Simulation summary

1. Cs2H3Rb (P-3m1): r2SCAN+rVV10 shifted to the HSE06 gap long-wavelength refractive index 1.68, electronic dielectric constant 2.83, refractive index at 589 nm 1.74, optical anisotropy Δn in the long-wavelength limit 0.002, Δn at 589 nm 0.002, reciprocal dispersive power 15
2. Cd2O6PbU (R-3): r2SCAN calculated Eg 1.69 eV